According to DFT (PBE), ordered CdS₀.₁₂₅Se₀.₈₇₅ (Pm) (+1.5% shear strain between [100] and [010]) has an orientationally averaged effective hole mass (harmonic average) of 0.216 m_0.

According to DFT (PBEsol), Sr₃Hf₂SnO₉ (P3̄m1) (+0.8% biaxial strain in the (0001) plane) (remark: doubtful) has an orientationally averaged effective hole mass (harmonic average) of 1.171 m_0.

At the r2SCAN+D3(BJ) level, beta-Ge₃N₄ (P6₃/m) (+1% biaxial strain in the (0001) plane) (remark: doubtful) shows an orientationally averaged effective hole mass (harmonic average) of 3.804 m_0.

At the GLLB-SC level, ordered Ta₀.₅Nb₀.₅VO₅ (Pm) (+1% biaxial strain in the (100) plane) shows an orientationally averaged effective hole mass (harmonic average) of 4.841 m_0.

At the DFT (PBEsol) level, Ge2SeTe (P3m1) (+1.5% uniaxial strain along [11-20]) (remark: doubtful: the gap is so narrow that the bands may be inverted) shows an orientationally averaged effective hole mass (harmonic average) of 0.108 m_0.

At the DFT-LDA level, AlB5N6 (R32) (+2% biaxial strain in the (0001) plane, other dimensions held) shows an orientationally averaged effective hole mass (harmonic average) of 0.992 m_0.

According to GLLB-SC, zinc blende AlP (F4̄3m) has an orientationally averaged effective hole mass (harmonic average) of 0.390 m_0.

According to rVV10, a 2D sheet of PbSe (+0.5% uniaxial strain in its plane, at right angles to a shortest lattice vector) (remark: doubtful) has an orientationally averaged effective hole mass (harmonic average) of 0.135 m_0.

At the TASK level, KInS₂ (R3̄m) shows an orientationally averaged effective hole mass (harmonic average) of 0.755 m_0.

At the PBE+D3(BJ) level, SnZnO₂ (P4mm) (at 1.5 GPa) (remark: doubtful) shows an orientationally averaged effective hole mass (harmonic average) of 0.653 m_0.

According to GFN1-xTB (tight binding), WMoSSe3 (P3m1) (-1.5% biaxial strain in the (0001) plane) has an orientationally averaged effective hole mass (harmonic average) of 0.846 m_0, a strain-induced change in total energy of 4.956 meV per atom and an avg. in-plane stress (+ = tension) of -2.900 GPa.

According to DFT (PBE), NaLiTa2O6 (Cmmm) (remark: doubtful) has an orientationally averaged effective hole mass (harmonic average) of 1.735 m_0.